DFT results

With DFT-r2SCAN, we obtain for near-interfacial B_i defect in an a-HfO₂/a-In₃GaZn₂O₈ stack (0.7 Å deep in a-HfO₂, measured from interface 2) (remark: one site in one model; shallow levels aren't counted) a q for E_VBM ≤ EF ≤ E_CBM in a-In₃GaZn₂O₈ of 3 e.